First-principles data

compound  system  method  remark  oxygen-hydrogen distance in the activated complex (bond being broken) [Å]  H···Cl distance in the TS geometry (bond making) [Å]  ν_imag of the transition state (magnitude, slab frozen) [cm-1]  net Bader charge on the adsorbate in the activated complex [e]  ΔZPE‡ (forward) [eV]
the reaction H2O* + Cl* → HCl* + OH* on Ir(111) precovered with 7.8 Cl per nm²  1.03 nm² cell  rev-vdW-DF2  the barrier may be too high, as the path starts above the reactants' lowest state; the search may have missed a lower arrangement of the layer  1.21  1.55  597  -0.43  -0.17